Calculated properties

formula  symmetry  system  experiment  functional  remark  result
Au2InSb  P4/mmm, No. 123  -  -  PET-OMat-S (machine-learned potential)  doubtful: it relaxed to a cell whose proportions differ from the given one's by over 8%  lowest zone-center optical phonon frequency (negative if imaginary) -35.74 cm^-1
AgW3  R-3m, No. 166  -  -  EAM (force field)  -  lowest zone-center optical phonon frequency (negative if imaginary) 81.89 cm^-1
Ca5CdO6  Cm, No. 8  -  -  MACE-MPA-0 (machine-learned potential)  -  lowest zone-center optical phonon frequency (negative if imaginary) 91.68 cm^-1
Al3B3As4P2  Amm2  -  -  PET-OMat-S+D3(BJ) (machine-learned potential)  -  lowest zone-center optical phonon frequency (negative if imaginary) -206.4 cm^-1
spinel CdS4Y2  Fd-3m, No. 227  +3% (001) biaxial strain, out-of-plane dimension fixed  -  PBEsol  -  lowest zone-center optical phonon frequency (negative if imaginary) 59.49 cm^-1
Ta3Mo  P4/mmm  -0.75% biaxial strain in the (001) plane  -  EAM (force field)  -  lowest zone-center optical phonon frequency (negative if imaginary) 85.70 cm^-1
wurtzite AgI  -  -  electronic permittivity 4.2 (β (wurtzite)), refractive index 2.22 (wurtzite)  PBE  -  lowest zone-center optical phonon frequency (negative if imaginary) 21.17 cm^-1; average electronic part of the relative permittivity 5.049; directionally averaged long-wavelength refractive index 2.247
alpha-Ga2O3  -  -  -  PBEsol  -  lowest zone-center optical phonon frequency (negative if imaginary) 150.9 cm^-1
Zr2CN  P4/mmm  -3% uniaxial strain along [001]  -  PBEsol  -  lowest zone-center optical phonon frequency (negative if imaginary) 224.5 cm^-1
AuCsSe  Cmcm, No. 63  +2.25% (001) biaxial strain, out-of-plane dimension fixed  -  r2SCAN  -  lowest zone-center optical phonon frequency (negative if imaginary) 11.33 cm^-1
ordered Ba0.5Sr0.5TaO3  P4/mmm, No. 123  -  -  MACE-MPA-0 (machine-learned potential)  -  lowest zone-center optical phonon frequency (negative if imaginary) 60.64 cm^-1
AlGaInSb3  P3m1, No. 156  -  -  MACE-MPA-0 (machine-learned potential)  -  lowest zone-center optical phonon frequency (negative if imaginary) 38.41 cm^-1
BaO6Sc2Sn  R32, No. 155  -  -  PET-OMat-S (machine-learned potential)  -  lowest zone-center optical phonon frequency (negative if imaginary) -165.2 cm^-1
InGa4AlN6  P3m1  -  -  MACE-MPA-0 (machine-learned potential)  -  lowest zone-center optical phonon frequency (negative if imaginary) 63.38 cm^-1
WMoS4  P-6m2  -1% biaxial strain in the (0001) plane  -  PBE+D3(BJ)  -  lowest zone-center optical phonon frequency (negative if imaginary) 34.57 cm^-1; average electronic part of the relative permittivity 12.09
ClNa3O  Pm-3m, No. 221  -1% (001) biaxial strain  -  LDA  -  lowest zone-center optical phonon frequency (negative if imaginary) 74.07 cm^-1; average electronic part of the relative permittivity 2.971; directionally averaged long-wavelength refractive index 1.724; signed birefringence (nε − nω) 0.003